DFT-r2SCAN run on Mo substituting for Al at the Σ5 (310)[001] symmetric tilt grain boundary in NiAl with the CsCl structure, lowest-energy site, one solute atom per 0.78 nm² finished: shortest Mo-Ni distance from the solute = 2.60 Å, shortest Mo-Al distance from the solute = 2.77 Å, Hirshfeld magnetic moment of the Mo solute = 0.00 μB, Voronoi volume of the Mo solute = 14.0 Å³